DFT (r2SCAN) gives interstitial gold in monoclinic HfO$_2$ (most stable configuration of each charge state) (remark: not checked against measurements) a min eig(P$_{ij}$), elastic dipole tensor, q = +3, E$_F$ − E$_{VBM}$ = 0 (positive for expansion) of 11.2 eV, an intermediate principal component of the defect elastic dipole in charge state +3, Fermi energy at the valence-band maximum, positive for a defect that expands the host of 20.1 eV and a largest principal value of the elastic dipole tensor in charge state +3 with the Fermi level at the VBM (positive for lattice expansion) of 24.1 eV. DFT (r2SCAN) predicts that interstitial potassium in β-Si$_3$N$_4$ (lowest-energy state along the hop path) (remark: not checked against measurements) has a min eig(P$_{ij}$), elastic dipole tensor, q = +1, E$_F$ − E$_{VBM}$ = 0 (positive for expansion) of -2.1 eV, an intermediate principal component of the defect elastic dipole in charge state +1, Fermi energy at the valence-band maximum, positive for a defect that expands the host of 14.1 eV and a largest principal value of the elastic dipole tensor in charge state +1 with the Fermi level at the VBM (positive for lattice expansion) of 14.1 eV. hybrid DFT (HSE06) gives a pair made of aluminum on a lattice site and arsenic on a lattice site in Si (most stable configuration of each charge state) an algebraically smallest eigenvalue of P$_{ij}$, the elastic dipole tensor, in the 0 charge state (positive if the crystal expands) of 3.9 eV, an intermediate eigenvalue of the elastic dipole tensor in charge state 0 (positive for lattice expansion) of 4.5 eV and a largest principal value of the elastic dipole tensor in charge state 0 (positive for lattice expansion) of 4.5 eV. DFT (r2SCAN) gives sulfur on the nitrogen site in AlN (most stable configuration of each charge state) (remark: not checked against measurements) a min eig(P$_{ij}$), elastic dipole tensor, q = +1, E$_F$ − E$_{VBM}$ = 0 (positive for expansion) of 13.3 eV, an intermediate principal component of the defect elastic dipole in charge state +1, Fermi energy at the valence-band maximum, positive for a defect that expands the host of 13.3 eV and a largest principal value of the elastic dipole tensor in charge state +1 with the Fermi level at the VBM (positive for lattice expansion) of 21.3 eV. DFT (r2SCAN) gives interstitial As in HfSiO4 (space group I41/amd) (in the lowest form on its migration path) (remark: a rival form or path lies close; not checked against measurements) a min eig(P$_{ij}$), elastic dipole tensor, q = -1, E$_F$ − E$_{VBM}$ = 0 (positive for expansion) of 10.5 eV, an intermediate principal component of the defect elastic dipole in charge state -1, Fermi energy at the valence-band maximum, positive for a defect that expands the host of 26.4 eV and a largest principal value of the elastic dipole tensor in charge state -1 with the Fermi level at the VBM (positive for lattice expansion) of 42.7 eV. hybrid DFT (HSE06) predicts that germanium on the hafnium site in monoclinic HfZrO$_4$ (space group Pc) (atomically ordered alloy, global-minimum geometry for each charge state q) (remark: not checked against measurements) has an algebraically smallest eigenvalue of P$_{ij}$, the elastic dipole tensor, in the 0 charge state (positive if the crystal expands) of -8.0 eV, an intermediate eigenvalue of the elastic dipole tensor in charge state 0 (positive for lattice expansion) of -3.6 eV and a largest principal value of the elastic dipole tensor in charge state 0 (positive for lattice expansion) of 6.8 eV. DFT (r2SCAN) gives interstitial Na in α-quartz SiO2 (space group P3221) (in the lowest form on its migration path) (remark: not checked against measurements) a min eig(P$_{ij}$), elastic dipole tensor, q = +1, E$_F$ − E$_{VBM}$ = 0 (positive for expansion) of 0.9 eV, an intermediate principal component of the defect elastic dipole in charge state +1, Fermi energy at the valence-band maximum, positive for a defect that expands the host of 1.5 eV and a largest principal value of the elastic dipole tensor in charge state +1 with the Fermi level at the VBM (positive for lattice expansion) of 7.3 eV. DFT (r2SCAN) gives a pair made of nitrogen on the oxygen site and an oxygen monovacancy in monoclinic ZrO$_2$ (most stable configuration of each charge state) (remark: the supercell may bias an open shell's anisotropy; not checked against measurements) an algebraically smallest eigenvalue of P$_{ij}$, the elastic dipole tensor, in the 0 charge state (positive if the crystal expands) of -0.8 eV, an intermediate eigenvalue of the elastic dipole tensor in charge state 0 (positive for lattice expansion) of 0.3 eV and a largest principal value of the elastic dipole tensor in charge state 0 (positive for lattice expansion) of 1.8 eV.